Calculated properties

With r2SCAN+U, we obtain for Li2FeO3 in P21/c a site magnetic moment (max.) of 3.30 μ_B, a magnetization of 0.00 T and a magnetic energy difference ΔE = E_other − EFM (lowest-energy other order) of -38 meV per magnetic atom.

With DFT-r2SCAN, we obtain for Co2NaGe2 in I4/mmm, no. 139 a site magnetic moment (max.) of 0.62 μ_B, a magnetization of 0.00 T, a spin polarization ratio at the Fermi energy (absolute value) of 0.0 % and a magnetic energy difference ΔE = E_other − EFM (lowest-energy other order) of -7 meV per magnetic atom.

Calculations on Mn2LaKO6 in P4/mmm, no. 123 with DFT-r2SCAN yield a site magnetic moment (max.) of 2.33 μ_B, a magnetization of 0.00 T and a magnetic energy difference ΔE = E_other − EFM (lowest-energy other order) of -97 meV per magnetic atom.

With DFT-r2SCAN, we obtain for GaCo8Fe4Ge3 in Pm-3m, no. 221 a site magnetic moment (max.) of 3.07 μ_B, a magnetization of 1.45 T, a spin polarization ratio at the Fermi energy (absolute value) of 100 % and a magnetic energy difference ΔE = E_other − EFM (lowest-energy other order) of 175 meV per magnetic atom.

Calculations on AgMnP2O8 in C2/m, no. 12 with r2SCAN+U yield a site magnetic moment (max.) of 2.60 μ_B and a magnetization of 0.00 T.

With r2SCAN+U, we obtain for WMoO4 in Cmmm a site magnetic moment (max.) of 1.74 μ_B, a magnetization of 0.66 T and a magnetic energy difference ΔE = E_other − EFM (lowest-energy other order) of 7 meV per magnetic atom.

Calculations on CaFeO5P in C2/c, no. 15 with DFT-r2SCAN yield a site magnetic moment (max.) of 3.66 μ_B, a magnetization of 0.00 T and a magnetic energy difference ΔE = E_other − EFM (lowest-energy other order) of -229 meV per magnetic atom.

Calculations on SrCu2Mn2S4 in P2/m with DFT-r2SCAN yield a site magnetic moment (max.) of 3.81 μ_B, a magnetization of 0.00 T and a magnetic energy difference ΔE = E_other − EFM (lowest-energy other order) of -352 meV per magnetic atom.

With DFT-r2SCAN, we obtain for FeCu5S4 in P-42m, no. 111 a site magnetic moment (max.) of 3.35 μ_B, a magnetization of 0.00 T and a magnetic energy difference ΔE = E_other − EFM (lowest-energy other order) of -82 meV per magnetic atom.

Calculations on europium(II) phosphate (Eu3(PO4)2) in P-3, no. 147 with DFT-r2SCAN (remark: the magnetic order is undecided) yield a site magnetic moment (max.) of 6.75 μ_B, a magnetization of 1.13 T and a magnetic energy difference ΔE = E_other − EFM (lowest-energy other order) of 0.0 meV per magnetic atom.

With r2SCAN+rVV10, we obtain for MnZr2Hf3Sb3 in P63/mcm, no. 193 a site magnetic moment (max.) of 2.58 μ_B, a magnetization of 0.10 T, a spin polarization ratio at the Fermi energy (absolute value) of 11 % and a magnetic energy difference ΔE = E_other − EFM (lowest-energy other order) of 30.1 meV per magnetic atom.

With DFT-r2SCAN, we obtain for Eu2IrIn in Fm-3m a site magnetic moment (max.) of 6.75 μ_B, a magnetization of 0.00 T, a spin polarization ratio at the Fermi energy (absolute value) of 0.0 % and a magnetic energy difference ΔE = E_other − EFM (lowest-energy other order) of -9 meV per magnetic atom.